wurtzite ZnO [#186], +1.5% shear deformation between [11-20] and [1-100]; TASK; electron effective mass: 0.25 electron masses; vs measured: unstrained ZnO (P63mc): electron mass 0.24 m_e (298 K)
InGa$_{4}$AlAs$_{6}$ [#25]; vdW-DF; electron effective mass: 0.04 electron masses
CO$_{2}$ [#167], under 2 GPa; r²SCAN+rVV10; electron effective mass: 0.72 electron masses
Ta2O5 [C2/m], +1.6% uniaxial strain along [001]; HSE06; electron effective mass: 0.72 electron masses
ZnN$_{2}$O$_{6}$ [#205], uniaxial strain ∥ [110]: -2.4%; r²SCAN+D3(BJ) (remark: doubtful); electron effective mass: 8.36 electron masses
RbLaSe$_{2}$ [#166]; WC; electron effective mass: 0.62 electron masses
CSe$_{2}$ [#136]; HSE06+D3; electron effective mass: 1.22 electron masses
ordered Rb$_{0.5}$K$_{0.5}$CO [#63], uniaxial strain ∥ [010]: +3%; HSE06; electron effective mass: 0.63 electron masses
C8H18N2Te4 [C2/m], at 0.5 GPa; revTPSS; electron effective mass: 1.45 electron masses
ordered Hf$_{0.5}$Zr$_{0.5}$S$_{1.75}$Se$_{0.25}$ [#156], uniaxial strain ∥ [0001]: +2%; r²SCAN+D3(BJ); electron effective mass: 0.68 electron masses
Cs2BaCd2Se4 [C2/m]; PBEsol; electron effective mass: 0.22 electron masses
RbSr$_{2}$BiO$_{5}$ [#71]; LMBJ; electron effective mass: 0.91 electron masses
chrysene (C$_{18}$H$_{12}$), under 2 GPa; SCAN+rVV10; electron effective mass: 1.04 electron masses
C$_{6}$H$_{11}$NO$_{2}$ [#33], under 8 GPa; rVV10; electron effective mass: 1.88 electron masses
C$_{6}$H$_{16}$Ga$_{2}$Cl$_{4}$N$_{2}$ [#2]; r²SCAN+D3(BJ); electron effective mass: 1.63 electron masses
SnH2F2 [C2/c], at 2 GPa; rev-vdW-DF2 (remark: doubtful: it relaxed to a cell whose proportions differ from the given one's by over 8%); electron effective mass: 0.85 electron masses